Computed values

the reaction CH2CH* → CH2C* + H* on Si-terminated tetragonal WSi2(112) was studied in optB88-vdW//rev-vdW-DF2 (remark: not checked against measurements; the surface itself rearranges), where its reaction energy at infinite separation of the adsorbed species equals -0.14 eV.
Within r2SCAN+rVV10//rev-vdW-DF2, the elementary step PH3* → PH2* + H* at the Co/Si-terminated (100) surface of CoSi (remark: not checked against measurements; the slab's lower magnetic state isn't used) is found to have a reaction energy at infinite separation of the adsorbed species of 0.16 eV.
the reaction CH3NCH* → CH3N* + CH* on Si-terminated C54-TiSi2(111) was studied in rev-vdW-DF2 (remark: not checked against measurements), where its reaction energy at infinite separation of the adsorbed species equals -0.40 eV.
Within optB88-vdW//r2SCAN+rVV10, the reaction acetone → acetone* (bound by its C and its O) on amorphous Al2O3 with 7.2 OH per nm² (1.11 nm² cell) (remark: not checked against measurements; one patch of a glass that a learned potential made; the slab has a lower form) is found to have a reaction energy to the adsorbed products relative to the separated reactants (annealed surface) of -0.77 eV.
Within r2SCAN+rVV10//rev-vdW-DF2, CH3Cl* → CH3* + Cl* on Si-terminated HfSi(210) (b < c < a) (remark: not checked against measurements) is found to have a reaction energy at infinite separation of the adsorbed species of -1.41 eV.
Within r2SCAN+rVV10//rev-vdW-DF2, surface decomposition of AlH(CH3)Br* to Al(CH3)Br* + H* on the Al termination of Al3Ta(110) (remark: this method puts whole depositions too far uphill) is found to have a reaction energy at infinite separation of the adsorbed species of 0.70 eV.
The reaction BH3(g) → BH2* + H* (dissociative adsorption) at the two atoms of one dimer (bare Si and bare Si) on Si(001)-(2×1) with all other surface sites capped by H (2.36 nm² surface cell) was studied in RPBE//r2SCAN+rVV10 (remark: not checked against measurements), where its E_rxn (product vs. separated reactants) equals -1.78 eV.
Within HSE06-D3(BJ)//r2SCAN+rVV10, the reaction O-SiH(NMe2)2* + O → O-Si(NMe2)2* + OH (hydrogen abstraction by a radical; following O-H* + SiH(NMe2)3 → O-SiH(NMe2)2* + HNMe2; the grafted Si is bonded to one O of the surface) on alpha-cristobalite SiO2 (101) surface, single silanol coverage 4.9 /nm² (1.63 nm² surface cell) (remark: not checked against measurements; other bonds change too) is found to have a reaction energy with both reactants and products at infinite separation of -0.74 eV.
Within optB88-vdW//rev-vdW-DF2, the reaction CHCCHCHCCH* → CHCCHCHC* + CH* on W(110) (remark: not checked against measurements) is found to have a reaction energy at infinite separation of the adsorbed species of -0.05 eV.
The reaction HfI4 → HfI4* (between the inhibitors) at a full inhibitor layer of butanal (bound by butanal → C4H7O* + ½ H2; 3.8 per nm²) on pristine Ru(0001) (1.57 nm² supercell) was studied in rev-vdW-DF2//r2SCAN+rVV10 (remark: not checked against measurements; the inhibitors move aside, over an unknown barrier), where its reaction energy before product desorption, relative to the separated reactants equals -2.14 eV.
Within r2SCAN+rVV10//rev-vdW-DF2, the reaction Co(EtCp)* → Co* + (EtCp)* on Al/Co-terminated CoAl(110) (remark: this method puts whole depositions too far uphill; the energy of spin polarization is rev-vdW-DF2's; the program warned about an electronic state; the slab's lower magnetic state isn't used) is found to have a reaction energy at infinite separation of the adsorbed species of 0.94 eV.
Within RPBE//r2SCAN+rVV10, the etch step *Zn + *OH + HCl(g) → *Zn-Cl + H2O(g) (HCl turning OH into H2O) on hydroxylated wurtzite ZnO(0001), with 5.6 bridging OH per nm² (1.08 nm² surface cell) (remark: not checked against measurements; the polar slab has an unscreened field) is found to have an energy of the separated products relative to the separated reactants of -0.92 eV, an overall reaction energy at the most favorable site found, separated reactants to separated products of -1.12 eV, a reaction energy to the adsorbed products, referenced to the separated reactants, excluding desorption of -1.57 eV and an energy to desorb the gaseous product of 0.65 eV.
SiBr2N(CH3)2(ads) → N(CH3)2(ads) + SiBr2(ads) on NbSi2(10-12) with Si termination was studied in rev-vdW-DF2 (remark: not checked against measurements), where its reaction energy at infinite separation of the adsorbed species equals 0.09 eV.
the reaction Ta((CH3)3CN)(N(CH3)2)2(NH2)* → Ta((CH3)3CN)(HN(CH3)2)(N(CH3)2)(NH)* on N-terminated ε-TaN(10-11) was studied in optB88-vdW//rev-vdW-DF2 (remark: this method puts whole depositions too far uphill), where its reaction energy at infinite separation of the adsorbed species equals -0.43 eV.
C–H bond scission in C5H6* to give C5H5* and H* on Ir(211) was studied in r2SCAN+rVV10//rev-vdW-DF2 (remark: not checked against measurements), where its reaction energy at infinite separation of the adsorbed species equals -0.38 eV.
The etch step *AgCl + *Cl → AgCl2(g) (the Ag is an adatom, and takes Cl from the terrace) on Ag(111) with its terrace covered by 3.5 Cl per nm² (1.15 nm² surface cell) was studied in r2SCAN+rVV10 (remark: not checked against measurements; the open-shell product is less sure), where its ΔE to the separated products equals 3.67 eV and its desorption energy of the gaseous product from its lowest adsorbed form found equals 3.99 eV.
The reaction Si-O + NH3 → Si-NH2 + H-O of one molecule with one Si-O bond in amorphous carbon-doped silicon oxide (SiCOH) with a methyl/Si molar ratio of one third (represented by Si30C10O55H30) (for one representative 1.61 Å Si–O bond, attacked Si coordinated by 4 O, leaving O by 2 Si, Si–O–Si angle 132°) was studied in r2SCAN+rVV10 (remark: this method missed its lab check on reaction energies; the glass is a bond-switching model), where its energy change on reaction, starting from the free gas and the gas-free glass (negative when favoured) equals 0.91 eV.
The etch step (*Ge)(*Si)GeCl2 + Cl2(g) → (*Ge)GeCl3 + *SiCl (Cl2 breaking the Ge-Si back bond; once the site has reacted with 1 Cl2) on Si0.5Ge0.5(100)-(2×1), with one Cl on each dimer atom (at the Ge that starts bonded to Cl at 2.18, Cl at 2.27, Si at 2.44 and Ge at 2.52 Å, whose 2.44 Å bond breaks, 1.22 nm² cell) was studied in r2SCAN+rVV10 (remark: not checked against measurements; includes the strain of a crowded layer; one random arrangement of the alloy), where its energy of reaction (infinitely separated reactants to product) equals -2.53 eV.
The reaction RuO4 → RuO3* + O* at a full inhibitor layer of butylphosphonic acid (bound by BuPO3H2 → PC4H10O3* + ½ H2; 5.6 per nm²), less one molecule per cell, on pristine (100) surface of TiN (1.78 nm² supercell) was studied in optB88-vdW//r2SCAN+rVV10 (remark: not checked against measurements; a surface atom is drawn up, over an unknown barrier; its electronic state is in doubt), where its reaction energy before product desorption, relative to the separated reactants equals -3.29 eV.
the reaction NHN* → NH* + N* on Rh(211) was studied in optB88-vdW//rev-vdW-DF2 (remark: not checked against measurements), where its reaction energy at infinite separation of the adsorbed species equals -0.94 eV.
The reaction O-H* + SnI4 → O-SnI3* + HI (first ligand exchange) on hydroxylated rutile SnO2 (110) surface with terminal and bridging OH densities of 4.7 and 4.7 nm⁻² respectively (1.29 nm² surface cell) was studied in HSE06-D3(BJ)//r2SCAN+rVV10 (remark: not checked against measurements; other bonds change too; sensitive to the slab's thickness), where its reaction energy with both reactants and products at infinite separation equals 0.16 eV and its reaction energy to the adsorbed product state, referenced to the separated reactants, before desorption equals 0.22 eV.
Within PBE0-D3(BJ) on r2SCAN+rVV10 geometries, the reaction Si-F + HCl → Si-Cl + HF of one molecule with one Si-F bond in F-doped silicon oxide (SiOF) with 7 at.% F (amorphous Si36F8O68 model) (single 1.58 Å bond chosen as typical, d(Si–F) = 1.58 Å and d(Si–O) = 1.60, 1.60, 1.63 Å at the attacked Si, leaving F coordinated to 1 Si) (remark: the same calculation in r2SCAN+rVV10 missed its lab check on reaction energies; the glass is a bond-switching model) is found to have a reaction energy (relative to the gas-phase molecule and pristine glass, by-product in the gas phase, negative if exothermic) of 0.49 eV.
Within r2SCAN+rVV10, the reaction O-H* + RuCp2 → O-Ru(C5H5)* + CpH (RuCp2 = bis(cyclopentadienyl)ruthenium) on wurtzite-structure (B4) CoO(0001) with 5.7 bridging OH per nm², standing in for the native oxide of cobalt (1.40 nm² supercell) (remark: not checked against measurements) is found to have a reaction energy before product desorption, relative to the separated reactants of 0.32 eV, a reaction energy to the fully separated products, referenced to the separated reactants of 1.48 eV, an energy of the separated products relative to the separated reactants, with surface annealing of 1.33 eV and a ΔE_des (gaseous product) of 1.16 eV.
Within rev-vdW-DF2, the reaction TiHBr3* → TiBr3* + H* on Al-terminated Al3Ti(110) (remark: this method puts whole depositions too far uphill; the program warned about an electronic state) is found to have a reaction energy at infinite separation of the adsorbed species of 0.35 eV.